Calculated properties

1. NbAl (space group P6₃/mmc): PET-OMAD-S (machine-learned potential) incompressibility 138 GPa
2. Mn4Rh4Bi3Sb (space group P-43m): PBEsol mixing energy relative to MnRhSb and MnRhBi in the F4̄3m structure 1.837 meV per atom, Poisson's ratio from the Hill-averaged bulk and shear moduli 0.384, longitudinal wave velocity of the polycrystalline aggregate 3.928 km s⁻¹, polycrystalline shear wave velocity 1.706 km s⁻¹, Debye temperature from elastic constants 214.3 K
3. ScPb (space group Cmcm): PBEsol (remark: without LO-TO splitting) maximum zone-center phonon frequency (no LO-TO splitting) 205 cm^-1
4. Cd₂Hg₂Se₃Te (space group P3m1): TASK harmonic mean of the directional hole effective masses 0.175 m_0
5. Al4PAs2Sb (space group P-4m2): GFN1-xTB (tight binding) (remark: without LO-TO splitting) maximum zone-center phonon frequency (no LO-TO splitting) 405 cm^-1
6. CdGa4P4S (space group R3m): r²SCAN lowest zone-center optical phonon frequency (negative if imaginary) 44.00 cm^-1, mean electronic dielectric constant ε_∞ 8.624, orientationally averaged refractive index in the long-wavelength limit 2.937
7. cubic perovskite CsCaBr3 (space group Pm-3m), +1% uniaxial strain along [001]: LDA calculated direct gap E_g,dir 4.401 eV
8. Mo2C (space group Pnnm): r²SCAN near-Fermi-level density of states (DOS, window half-width ≈ 0.2 eV) 0.551 states/eV per atom, direction-averaged Drude plasma frequency 6.117 eV, product of resistivity and electron mean free path, averaged over directions 7.654 10⁻¹⁶ Ω m²
9. Mg₃CdCu₂ (space group P4/mmm): PET-OMAD-S (machine-learned potential) G_Hill 29.33 GPa, VRH Young's modulus 75.80 GPa, c11 84.31 GPa, c12 48.88 GPa, c13 53.58 GPa, c33 68.52 GPa
10. CsKH₂I₄ (space group I422): HSE06 calculated band gap 4.6 eV
11. YZr₂Al (space group P4/mmm): r²SCAN cell volume per atom 23 Å³/atom
12. TiRu2PtAl2 (space group Cmmm): PET-OMat-S (machine-learned potential) incompressibility 203 GPa
13. Sr2Fe2OS2Cl2 (space group I4/mmm), -2% uniaxial strain along [001]: r²SCAN+rVV10 near-Fermi-level density of states (DOS, window half-width ≈ 0.2 eV) 0.350 states/eV per atom, spin polarisation in the vicinity of the Fermi level -96.88 %, maximum spin magnetic moment on a single atom 3.571 Bohr magnetons
14. NaTlS (space group P3m1): MACE-MPA-0 (machine-learned potential) G_Hill 4.58 GPa, VRH Young's modulus 12.47 GPa, c11 27.73 GPa, c12 9.64 GPa, c13 9.51 GPa, c33 21.97 GPa
15. FeNiSi₂ (space group P4/mmm): PBEsol cell volume per atom 11 Å³/atom
16. AuNO3 (space group R-3c): PBEsol density 6.557 g/cm³, mean nearest-neighbour distance 1.500 Å, length of lattice vector a 4.951 Å, c-axis lattice parameter 18.54 Å, average distance from the Au site to its 6 nearest neighbors 2.426 Å
17. Se2Br (space group C2/m): RPA@r²SCAN E_form -0.1 eV per atom
18. ScAl₃N₄ (space group Amm2): r²SCAN (remark: doubtful: the cell and its end members may not have kept one structure) mixing energy relative to AlN and ScN in the P42/mnm structure 74.03 meV per atom
19. Te₂As₂Se (space group R3̄m): r²SCAN+D3(BJ) (remark: doubtful) harmonic mean of the directional hole effective masses 0.247 m_0
20. Ag₂MnGeS₄ (space group I4̄): r²SCAN+rVV10 maximum spin magnetic moment on a single atom 4.279 Bohr magnetons
21. Cs2CdSnBr6 (space group Fm-3m), on the lattice of Cs2CdSnCl6: HSE06 calculated band gap 1.5 eV
22. CoMgSb (space group F4̄3m): MACE-MPA-0 (machine-learned potential) longitudinal wave velocity of the polycrystalline aggregate 4.496 km s⁻¹, polycrystalline shear wave velocity 2.436 km s⁻¹, Debye temperature from elastic constants 304.7 K
23. Zr4SeS (space group C2/m): PET-MAD-S 1.6 (machine-learned potential) polycrystalline shear wave velocity 2.690 km s⁻¹, Debye temperature from elastic constants 323.5 K
24. Mg₂CoO₃ (space group P3̄m1): HSE06 net magnetization 0.5 μB/atom
25. BaY₂O₄ (space group Fd3̄m): PBEsol lowest zone-center optical phonon frequency (negative if imaginary) 108.0 cm^-1, mean electronic dielectric constant ε_∞ 3.986, orientationally averaged refractive index in the long-wavelength limit 1.996, optical anisotropy Δn (n_e − n_o) 0.000
26. Mg₂BeS₃ (space group Cc), sheared by +1.5% between the [010] and [001] axes: PBEsol0 calculated band gap 5.0 eV
27. BaTiO3 (space group Amm2), +4.5% shear strain between [010] and [001]: RS-DDH (remark: doubtful: the cell may not be fully relaxed) calculated band gap 3.6 eV [observed: BaTiO3 (P4mm): band gap 3.2 eV (undoped)]
28. CaMgAu₂ (space group P4/mmm): AM05 E_form -0.7 eV per atom
29. Mg₂Zn₃Te₅ (space group I4̄m2), uniaxially strained by +1.5% along [110], zero transverse strain: HSE12s calculated band gap 2.4 eV
30. GaAl2BN4 (space group I-4): SOGGA lowest zone-center optical phonon frequency (negative if imaginary) 281.1 cm^-1, mean electronic dielectric constant ε_∞ 5.186, orientationally averaged refractive index in the long-wavelength limit 2.277, optical anisotropy Δn (n_e − n_o) 0.014
31. Cd₂Hg₂SSe₃ (space group Pm): HISS calculated band gap 1.1 eV
32. Te2As2S (space group R-3m): rVV10 (remark: without LO-TO splitting) maximum zone-center phonon frequency (no LO-TO splitting) 213 cm^-1